Calculated properties

According to r²SCAN+rVV10, anatase TiO2 with 2 Gd for Ti and 1 O vacancy in 8 formula units (lowest arrangement found, stress-free, space group P1, the ideal anatase cell's axes a ≤ b) (remark: not checked against measurements; the anatase cell is probably only metastable; the anatase cell is partly reconstructed) has a unit cell parameter a of 3.552 angstrom, a b lattice parameter of 3.587 angstrom, a c-axis lattice constant of 10.758 angstrom, a volume per formula unit of 33.88 Å3 and a maximum angular distortion of the unit cell from 90° of 7.4 deg.
At the HSE06 hybrid DFT level, a Si-site vacancy in beta-Si3N4 (defect charge 0, total spin 1, approximate point group Cs) shows a spin population summed over all N atoms of 1.97 electrons and a spin population summed over all Si atoms of 0.03 electrons.
At the r²SCAN+rVV10 level, an isolated slab with 3 metal-atom layers built from bulk P21/c HfO2 in the (111) orientation (O → 2 F substitution, 4 per 49 Å² on each side) (remark: not checked against measurements) shows an effective coordination number (ECoN) of cation layer 1, counted from the surface (average of the two surfaces) of 6.4 and an effective coordination number (ECoN) of cation layer 2, counted from the surface (average of the two surfaces) of 6.7.
At the HSE06 hybrid DFT level, Sn on Y's site in orthorhombic YF3 (space group Pnma) (remark: the host's gap may be too narrow; this method missed its lab check) shows an ε(+/−) − Ev of 4.93 eV and an Ec − ε(+/−) of 5.34 eV.
According to harmonic transition-state theory on optB88-vdW//rev-vdW-DF2, *CH3C(C)CHC(C)CH + *O → *CH3C(C)CHC(C)C + *OH on Ru(0001) (remark: the same calculation in rev-vdW-DF2 missed its lab check on barriers) has a log10 of the forward rate constant in site⁻¹ s⁻¹ at 200 °C and unit coverages of -4.7, a log10 of the forward rate constant in site⁻¹ s⁻¹ at 300 °C and unit coverages of -1.5, a log10 of the forward rate constant in site⁻¹ s⁻¹ at 400 °C and unit coverages of 0.7 and a log10 of the backward rate constant in site⁻¹ s⁻¹ at 300 °C and unit coverages of 4.6.
According to ωB97X-D3(BJ), gaseous YO(OH)⁻ (doublet, anion of: hydroxooxoyttrium) has a stockholder (Hirshfeld) charge on Y of 0.13 e, a Hirshfeld charge q of the O atom bonded only to the central Y of -0.72 e, a total Hirshfeld charge on the hydroxido ligand of -0.41 e, an integrated spin density on the Y atom (Hirshfeld partitioning) of 0.99, a Hirshfeld spin population on the terminal O atom bonded to the central Y of 0.00 and a Hirshfeld spin density on the hydroxide ligand of 0.01.
According to transition-state theory on HSE06-D3(BJ)//r²SCAN+rVV10, the reaction SiHCl3(g) → SiCl3* + H* (dissociative adsorption; SiCl3 goes to the Ge atom and H to the Si atom) at neighbouring atoms of two dimers in one row (bare Si and bare Ge) on clean Si(001) 2×1 (slab model with a 2.36 nm² lateral cell) (remark: r2SCAN+rVV10 missed its lab check on barriers; the path was followed in a higher electronic state) has a log10 of the rate constant in s⁻¹ from the adsorbed state at 800 °C of 9.9 and a log10 of the rate constant in s⁻¹ from the adsorbed state at 1000 °C of 10.2.
According to DFT (PBEsol), an individual copper adatom on a two-monolayer pseudomorphic ruthenium film on Ir(111) (remark: not checked against measurements; the added element's arrangement is assumed) has an Ea for hopping along the fast-diffusion direction of 0.125 eV.
At the detailed balance with unit sticking on r²SCAN+rVV10//rev-vdW-DF2 level, AlF3* on Rh(111) (remark: the same calculation in rev-vdW-DF2 missed its lab check on binding energies; the slab's lower magnetic state isn't used) shows a common logarithm of the desorption rate coefficient k_des in s⁻¹ at 200 °C of -1.4, a common logarithm of the desorption rate coefficient k_des in s⁻¹ at 300 °C of 1.6 and a common logarithm of the desorption rate coefficient k_des in s⁻¹ at 400 °C of 3.7.
According to ωB97M-V//ωB97X-D3(BJ), the gas-phase dissociation ScCl3(NHMe2)⁻ → ScCl3⁻ + HNMe2 (remark: not checked against measurements) has a reaction energy for dissociation at 0 K of 0.52 eV.
At the r²SCAN+rVV10 level, a polar tetragonal (P4mm) PbTiO3(001) slab between the (001) faces of two short-circuited platinum electrodes (17 cation planes thick, ending in TiO2, fcc Pt strained to fit the film, abrupt single-domain model, with Zr in place of all the outermost cations at its top interface, polarized toward the top interface, at the interface that the polarization points away from) (remark: not checked against measurements) shows a number of contacts per unit area between film O and electrode Pt atoms of 13.3 per nm², a minimum d(O–Pt) across the interface (film O, electrode Pt) of 2.05 angstrom, an average O–Pt contact length (O in the film, Pt in the electrode) of 2.05 angstrom, a number of contacts per unit area between film Ti and electrode Pt atoms of 26.6 per nm², a minimum d(Ti–Pt) across the interface (film Ti, electrode Pt) of 3.07 angstrom and an average Ti–Pt contact length (Ti in the film, Pt in the electrode) of 3.07 angstrom.
According to HSE06 on r²SCAN geometries, an In atom (bonded to 5 O; 3.78 Å from the defect) at an O vacancy holding one H (charge +1; as H on metal; the missing O was bonded to 3 In and 1 Zn; nearest metals Zn at 1.9 Å, In at 2.2 Å, In at 2.6 Å, In at 2.7 Å and Zn at 2.7 Å) in amorphous ternary oxide containing indium and zinc in a mole ratio of 1 to 1 (remark: such values missed their lab check, which had only other elements; a learned potential made the glass; the sign means little, as η is near 1) has a C_Q(¹¹⁵In) of 234 MHz.